tetragonal Ni2RhAu2Zn3Al in I4mm
functional: DFT (r2SCAN)
rigidity modulus: 50 GPa
E-modulus: 136 GPa

Mg5MnO6 in C2/m
functional: r2SCAN+U
rigidity modulus: 119 GPa
E-modulus: 288 GPa

trigonal NiRu2Al3 in P-3m1
functional: DFT (r2SCAN)
net magnetization: 0.00 μB/atom

Al2VO4 in Pmma
functional: r2SCAN+U
enthalpy of formation: -3.04 eV atom⁻¹

SrCu2O4 in I41/a, (001) surface, slab: large
functional: the study of adsorption in HSE06 (starting from r2SCAN's structures)
O adsorption energy (HSE06): 2.83 eV

rhombohedral magnesium aluminium oxide in R3m, substitutional N impurity at the O site
functional: r2SCAN, against HSE06's band edges
defect donor level below the conduction band edge: 3.88 eV
acceptor level above the VBM: 2.85 eV
energy depth of the deepest N-related level: 2.42 eV

monoclinic Ca2O(O2) in P2/c
functional: hybrid DFT (HSE06)
calculated minimum direct band gap: 5.40 eV

cubic TlSc3O6 in Ia-3, neutral O monovacancy
functional: DFT (r2SCAN)
vacancy-induced change in total magnetic moment: 0.00 Bohr magnetons

orthorhombic CsNi30Sn6Te12 in Cmmm
functional: r2SCAN+rVV10
calculated bandgap: 0.00 eV

tetragonal Sc5Ti2Al13 in P4/mmm
functional: DFT (r2SCAN)
enthalpy of formation: -0.38 eV atom⁻¹

tetragonal InGa3Te4 in I422
functional: DFT-PBEsol
volume: 27.4 Å^3/atom

tetragonal CsTa26Nb4S4 in I4/mmm
functional: DFT (r2SCAN)
rigidity modulus: 42 GPa
E-modulus: 112 GPa